According to r²SCAN-D4//ωB97X-D3(BJ), the H-loss channel forming SiHCl2⁻ in DEA to gaseous SiH2Cl2 (remark: not checked against measurements) has a thermodynamic threshold energy at 0 K of 1.54 eV.
At the B2GP-PLYP-D3(BJ)//ωB97X-D3(BJ) level, the gas-phase electron-impact dissociative ionization ReO3 + e⁻ → O⁺ + ReO2 + 2e⁻ (remark: not checked against measurements) shows a thermodynamic threshold energy at 0 K of 20.38 eV.
At the r²SCAN-D4//ωB97X-D3(BJ) level, the gas-phase dipolar dissociation e⁻ + BCl(AsH3) → BCl⁻ + AsH3⁺ + e⁻ (remark: not checked against measurements; the neutral has a lower form) shows a thermodynamic threshold energy at 0 K of 9.60 eV.
According to r²SCAN-D4//ωB97X-D3(BJ), the gas-phase dissociative electron attachment e⁻ + SiHCl → SiH + Cl⁻ (remark: not checked against measurements) has a thermodynamic threshold energy at 0 K of 0.84 eV.